First-principles data

Task: estimate the r2SCAN+U+rVV10 result for trigonal CsNaFe2I8 (space group P-3).
Answer: electron DOS effective mass 13 m_0, effective conduction band density of states (300 K) 1.1e+21 cm⁻³, E(next same-spin CB) − E(lowest CB) 0.00 eV, hole effective mass 4.2 m_0, hole DOS effective mass 5.1 m_0 and valence band effective density of states N_v at room temperature 2.9e+20 cm⁻³

Q: What does r2SCAN+U give for trigonal Li3MoCl6 (space group P-31c)?
A: The electron DOS effective mass is 7.4 m_0, the effective conduction band density of states (300 K) is 5e+20 cm⁻³, the E(next same-spin CB) − E(lowest CB) is 0.00 eV, the absolute energy difference between the majority- and minority-spin conduction band edges is 0.34 eV, the hole effective mass is 3.8 m_0 and the hole DOS effective mass is 8.4 m_0.